Calculated properties

- Sr2AsF [P21/c]: r2SCAN calculated density 4.33 g cm⁻³, E_compound − E_competing phases 17 meV per atom, cohesive energy of the solid 4.25 eV atom⁻¹
- alpha-TeO2 [P41212]: the Bethe-Salpeter equation (on r2SCAN's bands) lowest singlet exciton binding energy from the Bethe–Salpeter equation 0.543 eV, E(first non-dark singlet) − E(S1) 113 meV, singlet–triplet energy gap ΔEST 236.9 meV
- Fr2NiPdF6 [P4/mmm]: r2SCAN+U calculated band gap 1.9 eV
- Na3BiZnS4 [R3m]: r2SCAN+rVV10 calculated density 4.03 g cm⁻³, cohesive energy of the solid 3.19 eV atom⁻¹
- V2Mn2AlC3 [P63/mmc]: PBEsol calculated density 5.84 g cm⁻³, DOS at the Fermi level 0.22 per eV per atom
- BaMnGa [P4/nmm], double counting: fixed, kelvin: 600: PBEsol+DMFT at 600 K with a fixed double counting percentage of magnetic-ion-derived states at the poorer edge of the DMFT gap Eg, reported as 0 if Eg is zero or set by a wide band 0.0 %
- Bi2ZnTiO6 (bismuth zinc titanate) [Cm]: PBE-1/2 DFT-1/2 bandgap (PBE functional) 4.07 eV
- YRhB [P-6m2]: r2SCAN calculated density 6.87 g cm⁻³, cohesive energy of the solid 5.89 eV atom⁻¹, DOS at the Fermi level 0.79 per eV per atom
- Cs2BeSiO4 [Cmc21]: r2SCAN+rVV10 E_form -2.7 eV atom⁻¹
- Sr2Ag(PO4)2 [C2/m]: r2SCAN magnetic moment 0.0 Bohr magnetons per atom
- LiScZnP2 [P3m1]: r2SCAN modulus of rigidity 62 GPa, elastic modulus 149 GPa
- Cu(OH)F (copper hydroxide fluoride) [P21]: r2SCAN E_form -1.3 eV atom⁻¹